compound, space group, system, method, remark, maximum zone-center phonon frequency (no LO-TO splitting) [cm⁻¹]
RbPtO₆Br, "P312, no. 149", -, SevenNet-0 (machine-learned potential), without LO-TO splitting, 633
PbBi₂SnO₆, "R3, no. 146", -, PBEsol, without LO-TO splitting, 544
B2NP, I-42d, at 3 GPa, PBEsol, without LO-TO splitting, 936
HfSnSe₂Te₂, "P3̄m1, no. 164", "ε_[0001] = -3.6%, uniaxial", r²SCAN+D3(BJ), without LO-TO splitting, 243
HfSe₂Br₂, "C2/m, no. 12", -, rVV10, without LO-TO splitting, 289
BiGaF₆, "R3̄, no. 148", (112̄0)-plane biaxial strain: -1%, PBE0+SOC, without LO-TO splitting, 602
ordered Mo₀.₅W₀.₅Au₄, "Cmmm, no. 65", -, PET-MAD-S 1.6 (machine-learned potential), without LO-TO splitting, 199
In₄NPAs₂, "P4̄2m, no. 111", -, HSE12s, without LO-TO splitting, 438